Computed values

- In3Sc3YN7 (space group #8): SCAN+rVV10 calculated maximum gap around the Fermi energy 1.783 eV, calculated HOMO-LUMO gap 1.783 eV
- Co9Se8 (space group #139), v_Co[0] (7-fold site), supercell of 34 atoms: WC density of states within about 0.4 eV of the Fermi energy 0.571 states/eV per atom
- delta-Al3Pd2 (space group #164), vanadium substitutional on Pd, 1/18 substitution: HSE06 hybrid DFT substitution energy 2.48 eV
- Zn5Hg2S6Se (space group #1), v_Hg[0] (next to 2 S and 2 Se), 28-atom cell, μ_i = μ_i(pure element): PET-OMat-S (machine-learned potential) defect formation enthalpy ΔH_f 1.78 eV
- Ga3B2NP4 (space group #160): MACE-MPA-0 (machine-learned potential) softest optical mode frequency at q = 0 (negative if unstable) 57.43 cm^-1
- Hf2Si (space group #140), Ir_Si, 1/8 substitution: WC density of states within about 0.4 eV of the Fermi energy 0.691 states/eV per atom
- Co20Al3B6 (space group Fm-3m): DFT-LDA (remark: doubtful: it includes the strain energy of another functional's geometry) ΔH_f -0.37 eV/atom
- (100)-oriented PdZr2Se6 surface (space group #12), 9.9-Å-thick slab: PET-OMAD-S (machine-learned potential) surface formation energy 0.64 J m-2
- BeTe (space group #216): BLYP+D3(BJ)-ATM calculated maximum gap around the Fermi energy 2.173 eV, calculated HOMO-LUMO gap 2.173 eV [measured: band gap = 2.8 eV (zinc blende, 300 K, indirect, optical reflection)]
- Hf3Ge2 (space group #127), Sb_Ge, 1/12 substitution: r2SCAN meta-GGA lattice parameter along the a axis 7.151 Å, unit cell dimension c 3.717 Å, avg. dopant–NN distance (9 neighbors) 2.865 Å, ΔV/V (per-atom volumes) 1.380 %
- ZnTa8 (space group #139): PET-OMat-S (machine-learned potential) cell volume per atom 17.9 Å3/atom
- ordered CdSe0.5S0.5 (space group #26): HSE12 calculated E_g 2.14 eV
- Li4IrO4 (space group I4/m): DFT (PBEsol) (remark: not the ground state) ΔH_f -1.54 eV/atom
- Y3LaCa4Te7S (space group #12), intermediate defect pair: r2SCAN+SOC density of states within about 0.4 eV of the Fermi energy 0.437 states/eV per atom
- Rb2Co2NiS4 (space group Fmmm): HSE06 hybrid DFT calculated E_g 1.99 eV
- CdZn3Se2Te2 (space group P3m1), (11-20) surface, 6.3 Å film: HSE06 hybrid DFT calculated E_g 2.77 eV
- O3-TiLiS2, Br_S, 3.12% Br-doped: DFT (PBEsol) density of states within about 0.4 eV of the Fermi energy 0.494 states/eV per atom
- Ni2CoFe9Mn3 (space group #8): MACE-MPA-0 (machine-learned potential) cell volume per atom 11.1 Å3/atom
- Nb2HfC2 (space group #12), Na_Hf, 1/7 substitution: r2SCAN+SOC (remark: doubtful: it includes the strain energy of another functional's geometry) substitution energy 4.37 eV
- Rb2TeO4 (space group #139), Ar_i[0], supercell of 35 atoms: B3PW91 calculated maximum gap around the Fermi energy 3.175 eV, calculated HOMO-LUMO gap 3.175 eV
- (010)-oriented Sn3Si6C surface (space group #44), 5.9-Å-thick slab: r2SCAN meta-GGA surface formation energy 1.07 J m-2
- TaPd3, (10-10) film, about 14 Å thick ({10-10} on the underlying hexagonal axes), with Pt for the outermost Pd: HSE06 hybrid DFT density of states within about 0.2 eV of the Fermi energy 0.429 states/eV per atom
- Ga3NP2 (space group I-4m2), (100) surface, 3.6 Å film: PBEsol+D3 electron affinity χ 3.95 eV
- Ca2LiNTe (space group #123): AM05 calculated maximum gap around the Fermi energy 0.389 eV, calculated HOMO-LUMO gap 0.389 eV